Computed values

the first intermediate in the aqueous cleavage of the Si-N bond of Si(OH)2-NH in the ring Si(OH)2NH(SiH2NH)3 (a cluster model of silicon nitride) by water (helped by H3PO4) (3 further explicit waters, etchant at 1 mol/L, associative path; at this point: adduct) was studied in B3LYP-D4/C-PCM, where its Si–N distance to the leaving group equals 1.964 Å.